DFT results

(101)-oriented α-cristobalite SiO₂ with 4.9 × 10¹⁴ surface Si-CH₃ groups/cm², N atom (in C2H6N; bonded to 2 C, and to Si of the surface) of reacted Sn(NMe2)4 (split into C7H21N3Sn (with CH3 from the slab, with no bond to the surface) and C2H6N (on Si)), areal coverage of 0.61 per square nanometer; HSE06 ΔSCF on r²SCAN+rVV10 geometries (remark: its lab check passed, but had no case like this; other products may be lower); N 1s XPS binding energy referred to the vacuum level of the surface before adsorption and calibrated to a single measured peak: 403.15 eV